Crystal & Symmetry & System & Functional & Result & experimental value \\
\hline
SiHClF6 & P1 & - & r2SCAN+D4 & crystallographic density Dx 2.00 g/cc & - \\
ordered GeI0.5Cl1.5 & Pm & - & r²SCAN & crystallographic density Dx 2.92 g/cc; energy above the convex hull of competing phases 25 meV per atom; cohesion energy 2.89 eV/atom & - \\
TiOsO3Cl2 & Pmmm & no spin & r²SCAN & crystallographic density Dx 5.12 g/cc; cohesion energy 4.94 eV/atom; total density of states (TDOS) at EF 0.218 per eV per atom & - \\
K2Na2Se3S3 & P1 & - & r2SCAN+rVV10 & crystallographic density Dx 3.04 g/cc; energy above the convex hull of competing phases 30 meV per atom; cohesion energy 3.01 eV/atom & - \\
NdPtAsO & P4/nmm & - & r2SCAN+rVV10 & crystallographic density Dx 10.06 g/cc; energy above the convex hull of competing phases 92 meV per atom; total density of states (TDOS) at EF 0.32 per eV per atom & - \\
SnTaO3F & Cc & - & r²SCAN & crystallographic density Dx 7.03 g/cc; energy above the convex hull of competing phases 11 meV per atom; cohesion energy 6.05 eV/atom & - \\
CaZnN & P4/nmm & - & r2SCAN+rVV10 & crystallographic density Dx 4.29 g/cc; energy above the convex hull of competing phases 140 meV per atom; cohesion energy 3.53 eV/atom; total density of states (TDOS) at EF 0.42 per eV per atom & - \\
orthorhombic SrCuO2 & - & - & GGA-PBE & crystallographic density Dx 5.16 g/cc; energy above the convex hull of competing phases -17 meV per atom; cohesion energy 4.56 eV/atom & density = 5.32 g/cm³ (single crystal, X-ray density) \\
Ti2W5Tc & P4/mmm & - & r²SCAN & crystallographic density Dx 14.80 g/cc; energy above the convex hull of competing phases 39 meV per atom; cohesion energy 7.10 eV/atom; total density of states (TDOS) at EF 0.52 per eV per atom & - \\
CaCrB4 & Cmmm & - & r²SCAN & crystallographic density Dx 3.75 g/cc; energy above the convex hull of competing phases -6 meV per atom; cohesion energy 5.49 eV/atom & - \\
Gd(CN2)F & Cmcm & - & r²SCAN & crystallographic density Dx 5.96 g/cc; energy above the convex hull of competing phases 9 meV per atom; cohesion energy 6.24 eV/atom & - \\
CsLu2F7 & Cmmm & - & r²SCAN & crystallographic density Dx 6.07 g/cc; energy above the convex hull of competing phases -2 meV per atom; cohesion energy 5.69 eV/atom & - \\
NaCaSbTe3 & R3c & - & r²SCAN & crystallographic density Dx 4.77 g/cc; cohesion energy 3.04 eV/atom & - \\
CsAuSe2 & P4/mbm & - & r2SCAN+rVV10 & crystallographic density Dx 6.41 g/cc; energy above the convex hull of competing phases -33 meV per atom; cohesion energy 3.21 eV/atom & - \\
Ti2Ag2Al & I4/mmm & - & GGA-PBEsol & crystallographic density Dx 6.96 g/cc; total density of states (TDOS) at EF 0.75 per eV per atom & - \\
antimony chloride oxide & P21/m & - & r2SCAN+rVV10 & crystallographic density Dx 4.38 g/cc; energy above the convex hull of competing phases 23 meV per atom; cohesion energy 3.63 eV/atom & SbOCl (P21/c): density = 4.31 g/cm³ \\